Calculated properties

| crystal | system | theory | remark | harmonic wavenumber [cm-1] |
|---|---|---|---|---|
| hydroxylated α-cristobalite SiO2(101) (single silanols, 4.9 OH/nm²) | band of the torsion of OH bonded to Hf (one mode per cell) at the reacting site after the step Hf-O-H* + TiCl4 → Hf-O-TiCl3* + HCl (earlier: HfCl4 binds at O-H and loses Cl as HCl, then H2O replaces the grafted group's Cl with OH, releasing HCl (three times)), 1.6 nm² per periodic cell | r²SCAN+rVV10 | such values missed their lab check in r2SCAN+rVV10; the product may have lower forms; less sure, as it couples to atoms that were held | 333 |